Computed values

tetragonal SnZn4Au3Ba2 in P-4m2, No. 115, neutral vacant Zn site (Va_Zn) (site 3 of 3), supercell size: 30 atoms by PBEsol (remark: doubtful: it relaxed to a cell whose proportions differ from the given one's by over 8%) -> density of states within about 0.4 eV of the Fermi level 0.508 states/eV per atom
SrIrZnGa in R3m, neutral Sr vacancy, 32-atom cell by GAM -> density of states within about 0.4 eV of the Fermi level 0.495 states/eV per atom